Computed values

With r2SCAN+rVV10, we obtain for Cs3AmO2Cl4 [C2/c, no. 15] a mean atomic volume of 31.0 Å^3/atom.

Calculations on La3Pd4Cu4 [Immm, no. 71] with r²SCAN yield a mean atomic volume of 19.6 Å^3/atom.

Calculations on LaAu3Ga2 [C2/m, no. 12] with r²SCAN yield a mean atomic volume of 20.7 Å^3/atom.

Calculations on Zr2Nb2Au [I4/mmm, no. 139] with r²SCAN yield a mean atomic volume of 19.6 Å^3/atom.